DFT results

We ran mBEEF on Y25Sb5Se18Cl2 (#1) (two solute atoms far from each other) and found that its near-Fermi-level density of states (DOS, window half-width ≈ 0.4 eV) is 0.472 states/eV per atom.
We ran hybrid DFT (HSE06) on the neutral V_Co defect in MoCoNi2 (#139) (cell size N_atoms = 36) and found that its near-Fermi-level density of states (DOS, window half-width ≈ 0.4 eV) is 0.557 states/eV per atom.
We ran r2SCAN+D3(BJ) on SrHf3As4 (P63/mmc) and found that its near-Fermi-level density of states (DOS, window half-width ≈ 0.4 eV) is 0.325 states/eV per atom.
When CsSnSb (#12) is calculated with DFT (r2SCAN), the near-Fermi-level density of states (DOS, window half-width ≈ 0.4 eV) is 0.140 states/eV per atom.
When GeSb3 (#166) is calculated with r2SCAN+SOC, the near-Fermi-level density of states (DOS, window half-width ≈ 0.4 eV) is 0.332 states/eV per atom.
When Ru substituting for Fe in V2MoFe (Fm-3m) (1 in 8) is calculated with optB86b-vdW, the near-Fermi-level density of states (DOS, window half-width ≈ 0.4 eV) is 0.824 states/eV per atom.
When Hg substituting for Ga (3-fold site) in SrGa6 (P4/mmm) (1 in 24) is calculated with DFT (r2SCAN), the near-Fermi-level density of states (DOS, window half-width ≈ 0.4 eV) is 0.274 states/eV per atom.
When a neutral C interstitial in Mg3Ni2Ga (Fd-3m) (24-atom cell) is calculated with SCAN, the near-Fermi-level density of states (DOS, window half-width ≈ 0.4 eV) is 0.417 states/eV per atom.
We ran DFT (LDA) on the neutral Ag_i defect in Sr2AgCu3P4 (#115) (cell size N_atoms = 30) and found that its near-Fermi-level density of states (DOS, window half-width ≈ 0.4 eV) is 0.322 states/eV per atom.
We ran DFT (r2SCAN) on the Al_Ni defect (8-fold site) in Ni5Si3 (#193) (sublattice concentration 1/20) and found that its near-Fermi-level density of states (DOS, window half-width ≈ 0.4 eV) is 0.332 states/eV per atom.
When TiRhSi (#62) is calculated with TM, the near-Fermi-level density of states (DOS, window half-width ≈ 0.4 eV) is 0.717 states/eV per atom.
We ran optPBE-vdW on the neutral V_N defect (site 1 of 2) in ScTi5N6 (#12) (cell size N_atoms = 36) and found that its near-Fermi-level density of states (DOS, window half-width ≈ 0.4 eV) is 0.412 states/eV per atom.
We ran DFT (r2SCAN) on the neutral Co_Fe defect in Fe2Co (#139) (cell size N_atoms = 27) and found that its near-Fermi-level density of states (DOS, window half-width ≈ 0.4 eV) is 0.418 states/eV per atom, its spin polarisation near the Fermi level is -38.15 %, its net magnetic moment of the simulation cell (spin only) is 66.6 μ_B and its largest atomic spin magnetic moment is 2.977 μ_B.
We ran DFT (r2SCAN) on the As_Te defect (site 2 of 4) in TaWS2Te2 (#156) (sublattice concentration 1/12) (remark: doubtful: the average over energy may be far from the value at the Fermi level itself, and can even change the other way) and found that its near-Fermi-level density of states (DOS, window half-width ≈ 0.4 eV) is 0.494 states/eV per atom.
We ran HSEsol on the neutral Sc_i defect in ScFeSi (#129) (cell size N_atoms = 24) and found that its near-Fermi-level density of states (DOS, window half-width ≈ 0.4 eV) is 0.449 states/eV per atom.
We ran DFT (r2SCAN) on the Pt_Ni defect in TiCoNiCu (#47) (sublattice concentration 1/8) and found that its near-Fermi-level density of states (DOS, window half-width ≈ 0.4 eV) is 0.385 states/eV per atom.
We ran LAK on the H_N defect (site 2 of 3) in TiNb2N3 (#187) (16.7% H-doped) and found that its near-Fermi-level density of states (DOS, window half-width ≈ 0.4 eV) is 0.357 states/eV per atom.
We ran hybrid DFT (HSE06) on Nb5Si3 (pentaniobium trisilicide) (#69) and found that its near-Fermi-level density of states (DOS, window half-width ≈ 0.4 eV) is 0.326 states/eV per atom.
When the neutral Ti_Ta defect in Ti3TaC2 (#194) (cell size N_atoms = 48) is calculated with DFT (r2SCAN), the near-Fermi-level density of states (DOS, window half-width ≈ 0.4 eV) is 0.581 states/eV per atom.
We ran DFT-PBEsol on Ge substituting for Ni in HfNi2Si2 (I4/mmm) (1 in 10) and found that its near-Fermi-level density of states (DOS, window half-width ≈ 0.4 eV) is 0.405 states/eV per atom.
When MnAu4Al2 (I4/mmm) is calculated with N12, the near-Fermi-level density of states (DOS, window half-width ≈ 0.4 eV) is 0.473 states/eV per atom and the largest atomic spin magnetic moment is 3.230 μ_B.
When the neutral V_Pd defect (next to 8 Pd and 4 Ti) in TiMnPd6 (#123) (cell size N_atoms = 32) is calculated with DFT-PBEsol, the near-Fermi-level density of states (DOS, window half-width ≈ 0.4 eV) is 0.708 states/eV per atom, the spin polarisation near the Fermi level is 12.68 %, the net magnetic moment of the simulation cell (spin only) is 16.75 μ_B and the largest atomic spin magnetic moment is 3.871 μ_B.
We ran hybrid DFT (HSE06) on Mn substituting for Cr (14-fold site) in V4MoCr3 (Pmmm) (1 in 12) and found that its near-Fermi-level density of states (DOS, window half-width ≈ 0.4 eV) is 0.656 states/eV per atom.
We ran DFT-PBEsol on MnFeCo20Ni2 (Amm2) (remark: doubtful) and found that its near-Fermi-level density of states (DOS, window half-width ≈ 0.4 eV) is 1.065 states/eV per atom, its spin polarisation near the Fermi level is -32.25 %, its largest atomic spin magnetic moment is 2.279 μ_B and its E_mix (ref. FeCo10Ni and MnCo10Ni, both Pmm2) is -3.198 meV/atom.